First-principles data

Formula, Space group, System, Method, Remark, Result
Ba2In2O5, P4/mmm, "Ge substituting for In, 25% Ge", DSH, doubtful, total spin moment ms of the cell 0.500 Bohr magnetons; maximum local spin moment 0.046 Bohr magnetons
RuIr₂NiAl₄, P4mm, "Ag on the Ir site (Ag_Ir) (14-fold site), substitution level 1/8", HSE06, -, substitutional energy 2.97 eV
ordered Mg₀.₅Cd₀.₅Se₀.₇₅Te₀.₂₅, R3m, "(112̄0) slab, 4.3 Å thin film", r²SCAN+D3(BJ)-ATM, -, E_vac − E_VBM 6.23 eV
Fe₃Ni, Immm, "(010) slab, 9.8 Å thin film", r²SCAN, -, electronic density of states near the Fermi level (within about 0.2 eV) 0.726 states/eV per atom; spin polarisation of the electronic states near the Fermi level -63.47 %; maximum local spin moment 2.956 Bohr magnetons